- Tb3CuGeO7 (space group P63): DFT-HSE06 (remark: 4f levels left out) theoretical energy band gap 3.5 eV
- ZrOSe (space group Pnma): DD-r²SCANH with spin-orbit coupling theoretical energy band gap 2.5 eV
- Li3AuS2 (space group Ibam): an optimally tuned hybrid with spin-orbit coupling theoretical energy band gap 3.3 eV
- Tl3Mn5O14 (space group R-3m): r²SCAN+U theoretical energy band gap 0.5 eV
- Pb3TeSe2 (space group P-3m1): r²SCAN+rVV10 theoretical energy band gap 0.7 eV
- RbBrF6 (space group R-3): DFT-HSE06 theoretical energy band gap 5.2 eV
- CaGe2As2S2 (space group P-3m1): r²SCAN+rVV10 theoretical energy band gap 0.9 eV
- ScZr3Cd4 (space group I4/mmm): DFT-r2SCAN theoretical energy band gap 0.0 eV